Simulation summary

| formula | symmetry | theory | calculated Eg (direct) [eV] |
|---|---|---|---|
| LiO6Ra2Re | Fm-3m | DSH | 4.121 |